When ScGeSe3 (space group R-3) is calculated with r²SCAN+rVV10, the mass density is 4.74 g/cm^3, the decomposition energy (negative if stable) is 12 meV atom⁻¹ and the cohesion energy is 4.39 eV/atom.
When V3W6Mo2 (space group C2/m) is calculated with r²SCAN, the mass density is 14.45 g/cm^3, the decomposition energy (negative if stable) is 14 meV atom⁻¹, the cohesion energy is 6.73 eV/atom and the Fermi-level density of states is 0.42 per eV per atom.
When monoclinic Zr36B18PN18 (space group No. 6) (nonmagnetic calculation) is calculated with r²SCAN, the mass density is 6.63 g/cm^3, the cohesion energy is 6.90 eV/atom and the Fermi-level density of states is 0.309 per eV per atom.
We ran r²SCAN+rVV10 on tetragonal Be2GeSiAs4 (space group No. 82) and found that its mass density is 4.53 g/cm^3, its decomposition energy (negative if stable) is 0 meV atom⁻¹ and its cohesion energy is 3.88 eV/atom.
We ran GGA-PBEsol on CaAg2Al3 (space group P6/mmm) and found that its mass density is 4.93 g/cm^3, its decomposition energy (negative if stable) is -27 meV atom⁻¹ and its Fermi-level density of states is 0.27 per eV per atom.
We ran r²SCAN+D4 on HfSe2S (space group P21/m) and found that its mass density is 6.78 g/cm^3 and its decomposition energy (negative if stable) is -3 meV atom⁻¹.
We ran GGA-PBEsol on CsCl-type LaIn (space group Pm-3m) and found that its mass density is 7.14 g/cm^3, its decomposition energy (negative if stable) is 12 meV atom⁻¹ and its Fermi-level density of states is 0.52 per eV per atom.
We ran r²SCAN+rVV10 on rhombohedral La2GaTe (space group No. 166) and found that its mass density is 6.07 g/cm^3, its decomposition energy (negative if stable) is 113 meV atom⁻¹, its cohesion energy is 4.67 eV/atom and its Fermi-level density of states is 0.60 per eV per atom.
When In16O21(BO3) (space group P1) (no spin) is calculated with r²SCAN, the mass density is 6.81 g/cm^3, the cohesion energy is 4.52 eV/atom and the Fermi-level density of states is 0.073 per eV per atom.
We ran r²SCAN+rVV10 on tetragonal Mg3In5 (space group No. 139) and found that its mass density is 5.80 g/cm^3, its decomposition energy (negative if stable) is 14 meV atom⁻¹, its cohesion energy is 2.43 eV/atom and its Fermi-level density of states is 0.36 per eV per atom.
We ran r²SCAN+rVV10 on tetragonal barium triselenide (space group No. 113) and found that its mass density is 5.51 g/cm^3, its decomposition energy (negative if stable) is -43 meV atom⁻¹ and its cohesion energy is 3.85 eV/atom. Experimentally, it has a density of 5.52 g/cm³ (BaS3 type, X-ray powder diffraction).
We ran B3LYP on triclinic Cu8TiSi3S12 (space group No. 1) and found that its mass density is 3.72 g/cm^3 and its decomposition energy (negative if stable) is 10 meV atom⁻¹.